First-principles data

We ran DFT (r2SCAN) on the (130) facet of Zr3GaN [Cmcm] (top layer Ga, then Zr) and found that its work function is 3.77 eV.

When a chlorine atom occupying a bromine lattice site in Hg2As3Br [C2/c] (defect formation energy minimized over growth conditions) is calculated with r2SCAN+rVV10 with HSE06 band edges, the formation energy with Fermi level in mid gap is 0.04 eV.

When the (001) facet of L10 TiIr (top layer a half-occupied layer of Ti, then Ir) is calculated with DFT (r2SCAN), the tensile surface stress averaged over directions is 2.0 N/m.

We ran DFT (r2SCAN) on the (100) facet of HfGe2O6 [C2/c] (top layer O, then O and Ge and, on the other side, top layer O, then Hf) and found that its mean surface energy is 0.84 J/m², its filled surface states above valence top is 0.33 eV, its empty surface states below conduction bottom is 0.82 eV and its mean tensile surface stress averaged over directions is 1.8 N/m.

We ran r2SCAN+rVV10 with HSE06 band edges on a fluorine atom occupying a selenium lattice site in TeSe [P1] (1a (0.5, 0.23, 0.68)) and found that its emission width at 300 K (hole capture at charge -1) is 0.21 eV.

We ran r2SCAN+rVV10 on the (010) facet of AgZnGaTe3 [Cm] (top layer AgZnGaTe3, then AgZnGaTe3) and found that its outer atoms move out from slab middle (Ag) is -0.59 Å, its outer atoms move out from slab middle (Zn) is -0.61 Å and its outer atoms move out from slab middle (Ga) is -0.59 Å.

We ran DFT (r2SCAN) on the (100) surface of Ge7Si9 [Pm] (ending in Ge3Si over GeSi3 and, on the other side, ending in Ge2Si2 over Ge2Si2, Ge2Si2 and GeSi3) and found that its mean surface energy is 1.31 J/m², its empty surface states below conduction bottom is 0.53 eV and its mean tensile surface stress averaged over directions is 0.6 N/m.

We ran r2SCAN+U on the (001) facet of angelellite (Fe4O3(AsO4)2) (top layer O, then Fe and, on the other side, top layer O, then FeO) and found that its mean surface energy is 0.85 J/m², its filled surface states above valence top is 0.47 eV, its empty surface states below conduction bottom is 0.42 eV and its mean tensile surface stress averaged over directions is 0.8 N/m.